With PBE0-D3(BJ)//ωB97X-D3(BJ), we obtain for the gas-phase dissociative ionization e⁻ + W(CO)4 → W(CO)3 + CO⁺ + 2 e⁻ (remark: not checked against measurements) a reaction threshold energy from thermochemistry at 0 K of 16.02 eV.

Calculations on the gas-phase dissociative ionization e⁻ + nPrOH → CH3CH2CH2O + H⁺ + 2 e⁻ (parent molecule: 1-propanol) with ωB97M-V//ωB97X-D3(BJ) yield a reaction threshold energy from thermochemistry at 0 K of 17.79 eV.

With ωB97M-V//ωB97X-D3(BJ), we obtain for the gas-phase ion-pair formation e⁻ + Ru(cod) → Ru⁻ + cod⁺ + e⁻ (cod: 1,5-cyclooctadiene) (remark: not checked against measurements; an atom's spin-orbit lowering may be too small) a reaction threshold energy from thermochemistry at 0 K of 10.48 eV.

With B2GP-PLYP-D3(BJ)//ωB97X-D3(BJ), we obtain for the gas-phase dissociative electron attachment e⁻ + GeH2FCl → GeHFCl + H⁻ (remark: not checked against measurements) a reaction threshold energy from thermochemistry at 0 K of 2.91 eV.